Q: What does DFT-PBEsol give for a (100)-oriented RhNiP surface (P4/nmm) (5.2 Å thick layer)?
A: The ionization energy is 5.03 eV.

Q: What does rSCAN give for a (100)-oriented Ba2MgB2S6 surface (C2/m) (5.0 Å thick layer)?
A: The ionization energy is 4.45 eV.

Task: estimate the WC result for a (11-20)-oriented RbAlPH surface (P6_3mc) (7.9 Å thick layer).
Answer: ionization energy 3.19 eV

Q: What does hybrid DFT (HSE06) give for a nanosheet of TaWReS6?
A: The ionization energy is 6.16 eV.

Task: estimate the DFT-PBEsol result for a (100)-oriented Mg2ZnS2Se surface (Cmc2_1) (11.9 Å thick layer).
Answer: ionization energy 6.02 eV

Task: estimate the DFT-PBEsol result for a (100)-oriented NaBaAgSnSe4 surface (I-4) (7.4 Å thick layer).
Answer: ionization energy 5.42 eV

Q: What does DFT (r2SCAN) give for a (110)-oriented Ba2AuP surface (Fm-3m) (13.8 Å thick layer)?
A: The ionization energy is 3.01 eV.

Task: estimate the DFT-PBEsol result for the (11-20) surface of Mg2HgZn2Se5 (R3m) (8.3 Å film).
Answer: ionization energy 5.77 eV

Q: What does vdW-DF-cx give for a (010)-oriented Sc2Te3 surface (Immm) (11.5 Å thick layer)?
A: The ionization energy is 5.08 eV.

Q: What does DFT-PBEsol give for the (010) surface of Ca2ScOsO6 (P21/c) (11.2 Å film) (remark: not the ground state)?
A: The ionization energy is 4.52 eV.

Task: estimate the r2SCAN+rVV10 result for the (001) surface of Rb2CdF4 (I4/mmm) (13.8 Å film).
Answer: ionization energy 6.05 eV

Q: What does DFT-PBEsol give for a (010)-oriented LiSeAsS surface (Cm) (5.3 Å thick layer)?
A: The ionization energy is 5.23 eV.

Q: What does hybrid DFT (HSE06) give for a (100)-oriented AgCu2PSe4 surface (I-42m) (14.3 Å thick layer)?
A: The ionization energy is 5.99 eV.

Task: estimate the DFT-PBEsol result for a nanosheet of CuV2F12.
Answer: ionization energy 8.17 eV

Task: estimate the hybrid DFT (HSE06) result for a (11-20)-oriented CsTlTe surface (P3m1) (12.4 Å thick layer).
Answer: ionization energy 3.93 eV

Q: What does HISS give for a (010)-oriented Li2CaBr4 surface (C2/m) (8.5 Å thick layer)?
A: The ionization energy is 7.98 eV.